DFT results

When ordered In₁.₅Ga₀.₅O₃ (R3) is calculated with PBE+D3, the electron effective mass m* is 0.17 m₀.

In experiments on unstrained TiBaO3 (P4mm), the electron mass is 6.5 m_e. When tetragonal TiBaO₃ (P4mm) (+0.5% strain applied along the [001] axis) is calculated with vdW-DF-cx, the electron effective mass m* is 0.59 m₀.

We ran GGA-PBEsol on Li₄H₄SeSO₁₀ (P1) (-0.5% strain applied along the [100] axis) and found that its electron effective mass m* is 1.12 m₀.

We ran MS2 on yttrium scandium aluminum nitride (YScAlN₃) (C2/m) and found that its electron effective mass m* is 0.24 m₀.

We ran GGA-PBEsol on ordered SnS₁.₂₅Se₀.₇₅ (Cm) and found that its electron effective mass m* is 0.36 m₀.

We ran LDA on InGaSeTe (R3m) (remark: doubtful: the gap is so narrow that the bands may be inverted) and found that its electron effective mass m* is 0.05 m₀.

When tetragonal VLaO₄ (+3% biaxial strain in (100), no Poisson relaxation) is calculated with r²SCAN, the electron effective mass m* is 1.28 m₀.

When Sr2ZrTiO6 (I4/m) is calculated with GGA-PBEsol (remark: doubtful), the electron effective mass m* is 0.75 m₀.

When ordered LiTa₀.₅Nb₀.₅O₃ (R3) ((0001) plane strained biaxially by -1%) is calculated with GGA-PBEsol (remark: doubtful), the electron effective mass m* is 1.23 m₀.

When GaBP2 (R3m) is calculated with revTPSS, the electron effective mass m* is 0.31 m₀.

We ran GGA-PBE on cubic WNa₂O₄ and found that its electron effective mass m* is 0.54 m₀.

When HfPbO₂S (P4/mmm) is calculated with r²SCAN, the electron effective mass m* is 0.19 m₀.

When ordered Sc₀.₈In₀.₂N (C2/m) is calculated with GGA-PBE, the electron effective mass m* is 0.41 m₀.

We ran r²SCAN on a two-dimensional crystal of aluminum selenide (AlSe) and found that its electron effective mass m* is 0.35 m₀.

Measurements on PbS (halite, Fm-3m) find an electron mass of 0.16 m_e (density-of-states). We ran mBJ on lead sulfide (PbS) (P6₃/mmc) and found that its electron effective mass m* is 0.35 m₀.

When silver lithium scandium chloride (Ag₂LiScCl₆) (Fm-3m) (pressure: 6 GPa) is calculated with TASK, the electron effective mass m* is 0.43 m₀.